{"formula": "argutite (germanium oxide)", "case": "nitrogen-aluminum pair (N_O–Al_Ge), charge +1, spin 1/2, about C1 symmetry, nucleus: Ge with 5 O at 1.84 to 1.92 Å and 1 N at 1.94 Å, 1.94 Å from the atom with the most spin", "xc": "hybrid DFT (HSE06)", "remark": "this charge is never the stable one; the isotropic part lacks core polarization", "principal HFCC A(⁷³Ge), smallest in magnitude [MHz]": 13.4, "⁷³Ge A-tensor principal component (second largest in magnitude) [MHz]": 13.5, "⁷³Ge principal hyperfine coupling constant (largest in magnitude) [MHz]": 14.7}
{"formula": "zinc-blende SiGe", "sg": "F-43m", "case": "interstitial Zn, an ordered alloy, charge +1, spin 1/2, about Td symmetry, nucleus: Ge with 4 Si at 2.40 to 2.41 Å, 4.9 Å from the atom with the most spin, mean of 4 alike", "xc": "hybrid DFT (HSE06)", "remark": "the isotropic part lacks core polarization", "principal HFCC A(⁷³Ge), smallest in magnitude [MHz]": -27.2, "⁷³Ge A-tensor principal component (second largest in magnitude) [MHz]": -27.2, "⁷³Ge principal hyperfine coupling constant (largest in magnitude) [MHz]": -33.3}